Simulation summary

HSE06 on r²SCAN geometries predicts that an O atom (bonded to 2 Ga and 2 Zn at 1.88 to 2.24 Å) in Ga-Zn-O in the amorphous phase (Ga:Zn at. ratio 2:1) (quenched structure 6, no defects) (remark: such values missed their lab check; a learned potential made the glass) has a quadrupole coupling C_Q of ¹⁷O of -2.93 MHz.
HSE06 on r²SCAN geometries predicts that an O atom (bonded to 2 In and 1 Ga; 3.66 Å from the defect) at interstitial H (charge +1; as a hydroxyl; nearest metals Ga at 2.4 Å, Ga at 2.4 Å, Ga at 3.0 Å, Ga at 3.1 Å and In at 3.4 Å) in In-Ga-O in the amorphous phase (In:Ga at. ratio 1:2) (remark: such values missed their lab check; a learned potential made the glass) has a quadrupole coupling C_Q of ¹⁷O of 4.27 MHz.
DFT-r2SCAN predicts that an O atom (bonded to 1 Ga and 3 Zn; 3.23 Å from the defect) at interstitial H (charge +1; as a hydroxyl; nearest metals Zn at 2.2 Å, Zn at 2.6 Å, Ga at 2.7 Å, Ga at 2.8 Å and In at 2.9 Å) in In-Ga-Zn oxide (amorphous, 1:2:1 metal atomic ratio) (remark: such values missed their lab check; a learned potential made the glass; the sign means little, as η is near 1) has a quadrupole coupling C_Q of ¹⁷O of 1.76 MHz and a field-gradient asymmetry η of 0.96.
HSE06 on r²SCAN geometries predicts that an O atom (bonded to 1 In and 2 Ga at 1.80 to 2.18 Å) in In-Ga-O in the amorphous phase (In:Ga at. ratio 1:5) (quenched structure 3, no defects) (remark: such values missed their lab check; a learned potential made the glass) has a quadrupole coupling C_Q of ¹⁷O of 4.64 MHz.
DFT-r2SCAN predicts that an O atom (bonded to 2 Ga and 1 Zn at 1.82 to 2.01 Å) in Ga-Zn-O in the amorphous phase (Ga:Zn at. ratio 5:1) (quenched structure 5, no defects) (remark: such values missed their lab check; a learned potential made the glass) has a quadrupole coupling C_Q of ¹⁷O of 5.35 MHz and a field-gradient asymmetry η of 0.47.
HSE06 on r²SCAN geometries gives an O atom (bonded to 1 In and 2 Ga; 3.24 Å from the defect) at interstitial H (charge -1; as a hydroxyl; nearest metals Ga at 2.5 Å, In at 2.6 Å, In at 2.7 Å, In at 3.0 Å and In at 3.2 Å) in In-Ga-Zn oxide (amorphous, 2:3:1 metal atomic ratio) (remark: such values missed their lab check; a learned potential made the glass; it may ionize in a larger cell; metals trap two of the electrons, and in HSE06 such forms are almost never as stable as charge +1) a quadrupole coupling C_Q of ¹⁷O of 5.13 MHz.
LAK on r²SCAN geometries gives an O atom (bonded to 1 In and 2 Ga; 2.59 Å from the defect) at interstitial H (charge -1; as a hydroxyl; nearest metals Ga at 2.2 Å, Ga at 2.7 Å, Ga at 2.7 Å, Ga at 2.8 Å and In at 3.0 Å) in amorphous In-Ga-Zn oxide (In:Ga:Zn = 1:4:1) (remark: such values missed their lab check; a learned potential made the glass; metals trap two of the electrons, and in HSE06 such forms are almost never as stable as charge +1; includes a lasting rearrangement of the glass) a quadrupole coupling C_Q of ¹⁷O of 6.10 MHz.
DFT-r2SCAN gives an O atom (bonded to 1 Ga and 2 Zn at 1.82 to 1.89 Å) (the lower in coupling of 2 such) in In-Ga-Zn oxide (amorphous, 1:1:2 metal atomic ratio) (quenched structure 7, no defects) (remark: such values missed their lab check; a learned potential made the glass) a quadrupole coupling C_Q of ¹⁷O of 3.87 MHz and a field-gradient asymmetry η of 0.63.
LAK on r²SCAN geometries predicts that an O atom (bonded to 4 Zn; 3.79 Å from the defect) at interstitial H (charge -1; as a hydroxyl; nearest metals Zn at 2.5 Å, Zn at 2.6 Å, Zn at 2.6 Å, In at 2.7 Å and In at 2.7 Å) in In-Zn-O in the amorphous phase (In:Zn at. ratio 1:2) (remark: such values missed their lab check; a learned potential made the glass; it may ionize in a larger cell; metals trap two of the electrons, and in HSE06 such forms are almost never as stable as charge +1; includes a lasting rearrangement of the glass; the sign means little, as η is near 1) has a quadrupole coupling C_Q of ¹⁷O of 2.48 MHz.
DFT-r2SCAN gives an O atom (bonded to 3 In and 1 Zn; 3.43 Å from the defect) at an O vacancy (charge 0; the missing O was bonded to 2 In and 2 Zn; nearest metals In at 1.6 Å, In at 1.9 Å, Zn at 2.3 Å, Zn at 2.7 Å and Zn at 2.9 Å) in In-Ga-Zn oxide (amorphous, 5:1:6 metal atomic ratio) (remark: such values missed their lab check; a learned potential made the glass; the sign means little, as η is near 1) a quadrupole coupling C_Q of ¹⁷O of -1.83 MHz and a field-gradient asymmetry η of 0.90.
DFT-r2SCAN gives an O atom (bonded to 3 In; 3.61 Å from the defect) at an O vacancy (charge 0; the missing O was bonded to 3 In and 1 Ga; nearest metals In at 1.8 Å, In at 2.0 Å, Ga at 2.1 Å, In at 2.7 Å and Ga at 3.7 Å) in In-Ga-O in the amorphous phase (In:Ga at. ratio 3:1) (remark: such values missed their lab check; a learned potential made the glass; it may ionize in a larger cell; the sign means little, as η is near 1) a quadrupole coupling C_Q of ¹⁷O of -2.73 MHz and a field-gradient asymmetry η of 0.90.
HSE06 on r²SCAN geometries predicts that an O atom (bonded to 4 In; 2.90 Å from the defect) at an O vacancy holding two H (charge 0; as two H on metals; the missing O was bonded to 2 In and 2 Zn; nearest metals Zn at 2.1 Å, In at 2.3 Å, In at 2.5 Å, In at 3.0 Å and Zn at 3.3 Å) in amorphous In-Zn oxide (In:Zn = 2:1) (remark: such values missed their lab check; a learned potential made the glass; includes a lasting rearrangement of the glass) has a quadrupole coupling C_Q of ¹⁷O of -2.95 MHz.
HSE06 on r²SCAN geometries gives an O atom (bonded to 2 In and 2 Zn; 3.42 Å from the defect) at an O vacancy (charge +2; the missing O was bonded to 1 In and 3 Zn; nearest metals Zn at 2.1 Å, Zn at 2.1 Å, In at 2.5 Å, Zn at 2.8 Å and In at 3.3 Å) in In-Zn-O in the amorphous phase (In:Zn at. ratio 1:3) (remark: such values missed their lab check; a learned potential made the glass) a quadrupole coupling C_Q of ¹⁷O of 2.91 MHz.
DFT-r2SCAN predicts that an O atom (bonded to 2 In and 2 Zn at 1.96 to 2.25 Å) in In-Ga-Zn oxide (amorphous, 2:1:2 metal atomic ratio) (quenched structure 7, no defects) (remark: such values missed their lab check; a learned potential made the glass) has a quadrupole coupling C_Q of ¹⁷O of 1.36 MHz and a field-gradient asymmetry η of 0.36.
HSE06 on r²SCAN geometries predicts that an O atom (bonded to 3 In and 1 Ga; 3.92 Å from the defect) at interstitial H (charge -1; as a hydroxyl; nearest metals Ga at 2.4 Å, In at 2.6 Å, In at 2.7 Å, In at 2.7 Å and In at 3.2 Å) in In-Ga-Zn oxide (amorphous, 10:1:1 metal atomic ratio) (remark: such values missed their lab check; a learned potential made the glass; metals trap two of the electrons, and in HSE06 such forms are almost never as stable as charge +1; includes a lasting rearrangement of the glass) has a quadrupole coupling C_Q of ¹⁷O of -2.82 MHz.
DFT-r2SCAN gives an O atom (bonded to 2 In and 2 Ga; 2.66 Å from the defect) at interstitial H (charge -1; as a hydroxyl; nearest metals Zn at 2.4 Å, In at 2.6 Å, In at 2.7 Å, In at 3.0 Å and In at 3.3 Å) in amorphous In-Ga-Zn oxide (In:Ga:Zn = 4:1:1) (remark: such values missed their lab check; a learned potential made the glass; metals trap two of the electrons, and in HSE06 such forms are almost never as stable as charge +1; includes a lasting rearrangement of the glass) a quadrupole coupling C_Q of ¹⁷O of 1.86 MHz and a field-gradient asymmetry η of 0.53.
LAK on r²SCAN geometries predicts that an O atom (bonded to 2 In and 1 Ga; 2.74 Å from the defect) at an O vacancy (charge +2; the missing O was bonded to 2 In and 1 Zn; nearest metals Zn at 2.4 Å, Zn at 2.6 Å, In at 2.7 Å, In at 3.0 Å and In at 3.1 Å) in amorphous In-Ga-Zn oxide (In:Ga:Zn = 2:1:3) (remark: such values missed their lab check; a learned potential made the glass; the sign means little, as η is near 1) has a quadrupole coupling C_Q of ¹⁷O of -4.51 MHz.
DFT-r2SCAN gives an O atom (bonded to 2 In and 1 Ga; to 2 In and 2 Ga without the defect; 3.78 Å from the defect) at an O vacancy holding one H (charge -1; as H on metal; the missing O was bonded to 1 In, 2 Ga and 1 Zn; nearest metals Ga at 1.8 Å, Ga at 2.2 Å, In at 2.5 Å, Ga at 3.0 Å and Zn at 3.2 Å) in In-Ga-Zn oxide (amorphous, 3:2:1 metal atomic ratio) (remark: such values missed their lab check; a learned potential made the glass; it may ionize in a larger cell; metals trap two of the electrons, and in HSE06 such forms are almost never as stable as charge +1; includes a lasting rearrangement of the glass) a quadrupole coupling C_Q of ¹⁷O of 4.76 MHz and a field-gradient asymmetry η of 0.15.
LAK on r²SCAN geometries predicts that an O atom (neighbours Ga at 1.84 Å (which has 5 O), In at 2.09 Å (4 O), In at 2.17 Å (5 O); 2.44 Å from the defect) at an O vacancy holding two H (charge 0; as two H on metals; the missing O was bonded to 2 In and 1 Ga; nearest metals Ga at 1.9 Å, In at 2.0 Å, In at 2.1 Å, In at 3.4 Å and In at 3.8 Å) in In-Ga-O in the amorphous phase (In:Ga at. ratio 2:1) (remark: such values missed their lab check; a learned potential made the glass; the structure isn't a minimum in HSE06; includes a lasting rearrangement of the glass) has a quadrupole coupling C_Q of ¹⁷O of 4.04 MHz and a field-gradient asymmetry η of 0.28.
DFT-r2SCAN predicts that an O atom (bonded to 2 Ga and 1 Zn at 1.84 to 1.91 Å) in Ga-Zn-O in the amorphous phase (Ga:Zn at. ratio 1:1) (quenched structure 3, no defects) (remark: such values missed their lab check; a learned potential made the glass) has a quadrupole coupling C_Q of ¹⁷O of 5.96 MHz and a field-gradient asymmetry η of 0.28.
LAK on r²SCAN geometries gives an O atom (bonded to 3 Ga; 2.91 Å from the defect) at an O vacancy (charge +2; the missing O was bonded to 3 Ga; nearest metals Ga at 1.9 Å, Ga at 2.2 Å, Ga at 2.9 Å, Ga at 3.0 Å and Ga at 3.2 Å) in a-Ga2O3 (remark: such values missed their lab check; a learned potential made the glass; includes a lasting rearrangement of the glass) a quadrupole coupling C_Q of ¹⁷O of 5.86 MHz.
HSE06 on r²SCAN geometries gives an O atom (bonded to 1 In, 1 Ga and 1 Zn; 3.44 Å from the defect) at an O vacancy with one H 4.0 Å away (charge -1; as H on metal; the missing O was bonded to 2 In and 2 Zn; the metals nearest to the vacant site are In at 1.3 Å, In at 1.7 Å, In at 2.8 Å, Zn at 3.8 Å and Ga at 3.8 Å) in In-Ga-Zn oxide (amorphous, 3:1:2 metal atomic ratio) (remark: such values missed their lab check; a learned potential made the glass; metals trap two of the electrons, and in HSE06 such forms are almost never as stable as charge +1) a quadrupole coupling C_Q of ¹⁷O of 6.10 MHz.
DFT-r2SCAN predicts that an O atom (bonded to 1 In, 1 Ga and 1 Zn at 1.82 to 2.21 Å) in In-Ga-Zn oxide (amorphous, 3:1:1 metal atomic ratio) (quenched structure 7, no defects) (remark: such values missed their lab check; a learned potential made the glass) has a quadrupole coupling C_Q of ¹⁷O of -4.54 MHz and a field-gradient asymmetry η of 0.45.
DFT-r2SCAN gives an O atom (bonded to 2 Ga and 2 Zn; 3.01 Å from the defect) at an O vacancy holding two H (charge +2; as one H on metal and a hydroxyl; the missing O was bonded to 4 Zn; nearest metals Zn at 1.8 Å, Zn at 1.9 Å, Zn at 2.1 Å, Zn at 2.4 Å and Zn at 3.4 Å) in Ga-Zn-O in the amorphous phase (Ga:Zn at. ratio 1:2) (remark: such values missed their lab check; a learned potential made the glass) a quadrupole coupling C_Q of ¹⁷O of -3.73 MHz and a field-gradient asymmetry η of 0.49.